crystal  symmetry  system  method  remark  result
AlN (wurtzite), Zn content 16.7% and Ti content 16.7% of cation sites  -  (0001)-oriented film at -3% biaxial strain, single Al32Zn8Ti8N48 special quasirandom structure  r²SCAN+rVV10  -  density 4.027 g/cm³; effective polar phonon frequency (perpendicular to c) 648 cm-1; effective polar phonon frequency (along c) 593 cm-1
RhO(cod) adsorbed on Rh(111)  -  cod: 1,5-cyclooctadiene  optB88-vdW//rev-vdW-DF2  the same calculation in rev-vdW-DF2 missed its lab check  formation energy (against Rh(s), CH4(g), H2O(g) and H2(g)) 6.90 eV
bare Si(100) p(2×2) surface with tilted dimers  -  C atom (bonded to O and Mo; C-O 1.14 Å, C-Mo 2.11 Å; one of 2 alike) of intact adsorbed Mo(CO)6, adsorbed at an areal density of 0.85/nm²  HSE06 ΔSCF on r²SCAN+rVV10 geometries  its lab check passed, but had no case like this; at best metastable, as a reacted form is lower; less sure, as electrons probably drifted into a level that the hole pulls down  core-level C 1s binding energy (from the vacuum level of the adsorbate-free surface, calibrated to one measured line) 292.85 eV
gas-phase dissociative electron attachment e⁻ + FeCp(SiH3)(CO) → Fe(SiH3)(CO) + Cp⁻  -  -  B2GP-PLYP-D3(BJ)//ωB97X-D3(BJ)  not checked against measurements; spin-contaminated  thermochemical threshold energy at 0 K 1.52 eV
clean C54-TiSi2(001)  -  surface Si atom (bonded to 4 Ti and 3 Si, and to Ga of the adsorbate; level with the adsorbate-free surface's top heavy atom) beside reacted GaMe3 (split into C2H6Ga (on Si and Ti) and CH3 (on Si and Ti)), adsorbed at an areal density of 0.64/nm²  r²SCAN+rVV10  the thin slab distorts; the surface is metastable, as it has a lower form; other products may be lower  shortest bond length Si-Ti 2.54 Å; longest bond length Si-Ti 2.90 Å; shortest bond length Si-Si 2.57 Å; longest bond length Si-Si 2.61 Å; bond length Si-Ga (to the adsorbate) 2.42 Å
splitting of chemisorbed W(CH3) into adsorbed W(CH2) and a hydrogen adatom on Si-terminated WSi2(112) with the tetragonal structure  -  -  r²SCAN+rVV10//rev-vdW-DF2  the same calculation in rev-vdW-DF2 missed its lab check; the barrier may be too low, as DFT didn't follow the whole path  activation barrier from the adsorbed reactant 0.76 eV
amorphous TiO2 surface with an OH density of 4.1 nm⁻²  -  reaction O-H* + Mo(NtBu)2(NMe2)2 → O-Mo(NtBu)(NHtBu)(NMe2)2* (Mo(NtBu)2(NMe2)2 = bis(tert-butylimido)bis(dimethylamido)molybdenum), lateral cell area: 1.46 nm²  rev-vdW-DF2//r²SCAN+rVV10  not checked against measurements; one patch of a glass that a learned potential made  reaction energy (from the separated reactants to the adsorbed products) -1.97 eV
amorphous SiO2 surface with an OH density of 4.1 nm⁻²  -  tricarbonyl(trimethylenemethane)ruthenium adsorbed on a full inhibitor layer of acetic acid (bound by AcOH + OH* → C2H3O2* + H2O; 3.4 per nm²), less one molecule per cell,, 1.45 nm² supercell, gas pressure 10 Pa  transition-state theory on HSE06-D3(BJ)//r²SCAN+rVV10  not checked against measurements; one patch of a glass that a learned potential made; the slab has a lower form; with estimated vibrations  log10 of the equilibrium fractional coverage by the intact molecule, ignoring reactions (250 °C) -8.2
clean Mo(110)  -  ordered monolayer of the sulfonic acid C4H10O3S (R-SO3H → RSO3* + ½ H2, R = butyl)  optB88-vdW on rev-vdW-DF2 geometries  this kind of calculation missed its lab check  packing density with the lowest energy per molecule (out of 3.58, 4.09 and 4.77) 4.77 molecules/nm²
bare Cu(111)  -  reaction [C2H3O2]* + HfCl4 → Cl* + [C2H3O2]HfCl3* at a full inhibitor layer of acetic acid (bound by AcOH → C2H3O2* + ½ H2; 6.7 per nm²), less one molecule per cell,, 1.48 nm² cell  r²SCAN+rVV10  not checked against measurements  reaction energy (from the separated reactants to the adsorbed products) -1.90 eV
clean Ru(0001)  -  reaction MoCl5 → MoCl4* + Cl* at a full inhibitor layer of butanethiol (bound by BuSH → C4H9S* + ½ H2; 5.7 per nm²), 1.57 nm² supercell, gas pressure 10 Pa  transition-state theory on optB88-vdW//r²SCAN+rVV10  not checked against measurements; each molecule is taken to wait as the bound ion; from a constrained structure, not a true saddle; its electronic state is in doubt; the adsorbed precursor is ionized, so this holds only at about one per cell; the inhibitors move aside, over an unknown barrier; the top may be a constrained point on the way into the layer; with estimated vibrations  Arrhenius activation energy of the reaction from the adsorbed state (400 °C) 2.69 eV; log10 of the rate constant of the reaction from the adsorbed state in s⁻¹ (400 °C) -7.7
4H-SiC  P63mc  Ga on Si's site next to a vacancy of C, on the hexagonal site of Si and the quasi-cubic site of C, net spin 0 μB at charge +1 and 1 μB at charge 0  DD-r²SCAN  such values missed their lab check  emission width at 0 K (electron capture at charge +1) 0.37 eV; emission width at 0 K (hole capture at charge 0) 0.40 eV
pristine AlN(10-10)  -  Cl atom (bonded to Al of the surface) of reacted MoO2Cl2 (split into ClMoO2 (on Al and N) and Cl (on Al)), adsorbed at an areal density of 1.08/nm²  r²SCAN+rVV10  other products may be lower  bond length Cl-Al (to the surface) 2.14 Å; height above the adsorbate-free surface's top heavy atom 2.1 Å
isolated Zn atom on defective free-standing ML 1H-NbS2 (one V_S, upper S sublayer)  -  -  rev-vdW-DF2  the same calculation in r2SCAN+rVV10 missed its lab check  binding energy (at its deepest site, against the free atom, positive if bound) 1.12 eV; energy relative to the free atom (at the transition state for passing through) 1.69 eV; energy relative to bulk Zn (at its deepest site) -0.02 eV; energy relative to bulk Zn (at the transition state for passing through) 2.79 eV; energy relative to an adatom on the pristine sheet (at its deepest site) 0.04 eV; energy relative to an adatom on the pristine sheet (at the transition state for passing through) 2.85 eV
aluminum antimonide  No. 216  point defect H_{Sb}, charge state -2, off-site H (interstitial–vacancy-like), free-carrier scattering neglected, defect concentration 1×10²⁰ cm⁻³  HSE06 (partly with r²SCAN force constants) + T-matrix and Boltzmann transport  the same calculation in r2SCAN missed its lab check on dopants that give free carriers; the defect's scattering is probably a little low; from a small supercell, whose images affect the defect strongly; rough, as an atom is too loosely held to be harmonic  mean phonon-defect scattering rate from the force-constant change alone (0.5 THz) 26 ns⁻¹; mean phonon-defect scattering rate from the force-constant change alone (1 THz) 270 ns⁻¹; mean phonon-defect scattering rate from the force-constant change alone (1.5 THz) 96 ns⁻¹; mean phonon-defect scattering rate from the force-constant change alone (2 THz) 85 ns⁻¹; mean phonon-defect scattering rate from the force-constant change alone (3 THz) 96 ns⁻¹
the reactant complex of the gas-phase abstraction Ir(EtCp)(cod) + H → Ir(cyclo[CH2CH2CHCHCH2CHCHCH])(EtCp) + H2  -  doublet; cod: 1,5-cyclooctadiene  PBE0-D3(BJ)//ωB97X-D3(BJ)  not checked against measurements  enthalpy at 298 K relative to the separated reactants -0.8 kJ/mol
amorphous Al2O3 surface with an OH density of 7.2 nm⁻²  -  reaction [C6H5N]H* + Ru(EtCp)2 → [C6H5N]Ru(EtCp)* + EtCpH (Ru(EtCp)2 = bis(ethylcyclopentadienyl)ruthenium) at a full inhibitor layer of aniline (bound by aniline + OH* → C6H6N* + H2O; 4.5 per nm²), less one molecule per cell,, 1.11 nm² supercell, gas pressure 10 Pa  transition-state theory on optB88-vdW//r²SCAN+rVV10  not checked against measurements; a higher saddle may lie on the way; one patch of a glass that a learned potential made; the slab has a lower form; with estimated vibrations  log10 of the reverse rate constant in s⁻¹ (250 °C) 3.7; log10 of the reaction probability per collision (250 °C) -34.0
Ge(100)-(2×1), with one H on each dimer atom  -  reaction Ge-H* + MoO2Cl2 → Ge-Cl* + MoHO2Cl (ligand's swap with surface hydrogen), 1.28 nm² cell  HSE06-D3(BJ)//r²SCAN+rVV10  not checked against measurements  adsorption energy before reaction (negative if bound) -0.67 eV; reaction energy (from the separated reactants to the separated products) 0.54 eV; reaction energy (from the separated reactants to the adsorbed products, before desorption) -0.13 eV; desorption energy of the gaseous product 0.67 eV
indium vacancy with 3 incorporated hydrogen atoms near the interface of amorphous HfO2 on amorphous In3GaZn2O8  -  3.2 Å into the a-In3GaZn2O8 from interface 1  r2SCAN meta-GGA  one site in one model; not checked against measurements  passivation reaction energy (negative if exothermic) exchanging atoms with H2 molecules (Fermi level at mid-gap of amorphous In3GaZn2O8) -6.05 eV
the gas-phase ion-pair formation e⁻ + GeFBr3 → GeFBr2⁺ + Br⁻ + e⁻  -  -  CCSD(T)//ωB97X-D3(BJ)  not checked against measurements  thermochemical threshold energy at 0 K 8.43 eV
hafnon (hafnium orthosilicate)  -  point defect F_{O}, charge +1, Cs symmetry, local vibrational mode: the only one, mainly a stretch of Si-F, in a phonon gap  HSE06 at r²SCAN's lattice  its lab check passed, but had no case like this; may lie within the host's longitudinal optical band  harmonic wavenumber 706 cm-1
amorphous InGaZnO4 with 6.9 OH per nm²  -  surface Zn atom (bonded to 4 O; 2.6 Å below the adsorbate-free surface's top heavy atom) beside intact adsorbed ZnCl2, coverage 0.86 per nm²  r²SCAN on r²SCAN+rVV10 geometries  one small patch, and a learned potential made the glass; the surface is metastable, as it has a lower form; a bond of the surface opens  Bader charge of Zn (ground state) 1.31 e; Bader charge of Zn (with the core hole, counting its charge) 1.91 e
rutile stannic oxide  No. 136  point defect Ag_{i}  r2SCAN meta-GGA  the spin is unsure; a lower state may be missing  unpaired electrons (charge +3) 0.0; unpaired electrons (charge +2) 1; unpaired electrons (charge +1) 0.0; local moment on the Ag atom (charge +2, in its PAW sphere) 0.40 μB
SiCl4 on the Si-terminated IrSi(011) surface (axes b < a < c)  -  -  RPBE//rev-vdW-DF2  the same calculation in rev-vdW-DF2 missed its lab check  adsorption energy (negative if bound) 0.28 eV; formation energy (against HCl(g), SiH4(g) and H2(g)) -2.47 eV